Simulation summary

formula & space group & case & functional & remark & result \\
\hline
GaSe2 & P-1 & 2D form, 2-layer & HSE06+D3 & - & cleavage energy 0.21 J/m² \\
MnCuGa & P63/mmc & Au substituting for Cu, site fraction 1/12 & PBEsol & - & length of lattice vector a 4.114 angstrom; lattice parameter c 5.274 angstrom; mean dopant–neighbour distance over the 11 closest atoms 2.673 angstrom; volume change per atom 1.723 % \\
PtCu2Al & C2/m & - & r2SCAN+D3(BJ)-ATM & - & N(E) within ~0.2 eV of EF 0.277 states/eV per atom; mean Fermi speed 8.814 10⁵ m/s \\
Na3Sr3La3O2F16 & P1 & far pair & HSE06 & doubtful: the reference from which the result counts may be unsound & defect pairing energy (negative when pairing is favourable) -0.034 eV \\